DFT results

Sr₂AgAuBi₂ in P-4m2, #115, uniaxial ε_[100] = +2%, ε_⊥ = 0 by r²SCAN => mean distance to the closest neighbouring atom 3.084 angstrom, minimum distance from Sr to its nearest neighbors 3.085 angstrom, d_max from Sr to its first coordination shell 3.144 angstrom